double perovskite WNiCa2O6, (010) face by r2SCAN+U -> IP 6.49 eV
NiAs-type SnAu, (11-23) face by r2SCAN -> work function 4.44 eV
Hf2S (dihafnium sulfide) (#12), (001) face by r2SCAN (remark: on (001), with the saddle 0.48 eV below the gas) -> energy barrier for dissociating gaseous H2O on the surface (r²SCAN) 0.00 eV
Nb8Co8Sr15NaO48 (#216) by r2SCAN+U -> total magnetic moment per atom 0.00 μB per atom
GaLa3Te2 (#70) by r2SCAN+rVV10 -> formation energy -1.45 eV per atom
Zr8NbSi7O32 (I-4) by r2SCAN -> formation energy -3.32 eV per atom
Ba2SiTe4 (#11) by r2SCAN -> atomic volume 38.2 Å^3/atom
RhMnGe (#46) by r2SCAN -> vF (rms) 3.16 10⁵ m/s, a-axis plasma frequency 3.22 eV, unscreened plasma frequency along b 2.09 eV, ωp,c 2.30 eV
MnFe3Si4 (R3) by r2SCAN -> G 115 GPa, modulus of elasticity 292 GPa
WKSbO6 (#46) by r2SCAN -> formation energy -2.07 eV per atom
Au4ZnIn2Sn3 (P3m1) by r2SCAN -> B0 80 GPa
spinel zinc gallate (#227) by the study of doping limits (r2SCAN, against HSE06's band edges) -> E_CBM − E_pin for n-type doping -0.43 eV, p-type doping limit above the VBM 2.04 eV
OsMg2Y3 (#65) by r2SCAN -> B0 57 GPa
YAsS (#62) by r2SCAN+rVV10 -> total magnetic moment per atom 0.00 μB per atom
NbTi8AlCa10Si10O50 (#2), neutral missing oxygen atom by r2SCAN+U -> net magnetic moment of the vacancy supercell relative to the pristine supercell 2 μB
MoSc6O12 (#148), (0001) face by the study of adsorption in HSE06+D4 (starting from r2SCAN's structures) -> E_ads of CO (HSE06+D4) -0.38 eV, E_ads of H2O (HSE06+D4) -0.87 eV, adsorption energy of CO relative to that of H2O at the HSE06-D4 level 0.49 eV
Pt4Pd4Nb (#139) by r2SCAN -> B0 228 GPa
PtErAs (#194) by r2SCAN (remark: 4f moments left out) -> total magnetic moment per atom 0.00 μB per atom
Y4Se3S (R-3m), (01-18) surface by r2SCAN -> work function 2.63 eV
ZrHf3O (#146) by r2SCAN -> ρ_calc 11.58 g/cm3, ΔE vs. competing phases 1 meV per atom, crystal binding energy relative to isolated atoms 6.72 eV per atom, density of states at the Fermi energy 0.24 per eV per atom
VBiCaO5 (#61) by HSE06 -> calculated direct band gap 4.67 eV
Nb3Si (#82), (231) face by r2SCAN -> surface energy γ 2.46 J m-2
ZnGd2 (#139) by r2SCAN -> ρ_calc 7.90 g/cm3, ΔE vs. competing phases -3 meV per atom, crystal binding energy relative to isolated atoms 3.42 eV per atom, density of states at the Fermi energy 0.77 per eV per atom
ReHf2B2 (#127) by r2SCAN -> formation energy -0.82 eV per atom